Crystal; Symmetry; System; Theory; Remark; Result
tetragonal CaPbTe2; P4/mmm; -; DFT-PBEsol; -; "elastic constant C13 9.98 GPa; elastic constant C33 102.9 GPa; elastic constant C44 13.25 GPa; Poisson's ratio (Hill average) 0.262; longitudinal speed of sound in a polycrystal 3.417 km/s; transverse speed of sound in a polycrystal 1.939 km/s"
PtCu3; Pmm2; -; DFT-PBEsol; -; density of states within about 0.2 eV of the Fermi level 0.364 states/eV per atom
C16H20Te2; P-1; -; r2SCAN+D3(BJ); -; formation energy -0.06 eV per atom
tetragonal MnNi5Fe2; I4/mmm; (001) biaxial strain, ε = -3%; DFT (r2SCAN); -; net magnetic moment 1.52 μB per atom
Cd3Zn2Se4Te; R3m; -; BEEF-vdW; -; formation energy -0.58 eV per atom
monoclinic InGaAl4Bi2Sb4; Cm; -; hybrid DFT (HSE06); -; volume 31.1 Å³ per atom
monoclinic Ti6C3N2; C2/m; -; GFN1-xTB (tight binding); without LO-TO splitting; highest zone-center phonon frequency 551 cm⁻¹
tetragonal UNI; P4/nmm; -; MS-B86bl; doubtful; "density of states within about 0.2 eV of the Fermi level 1.035 states/eV per atom; spin polarisation near the Fermi level 100 %"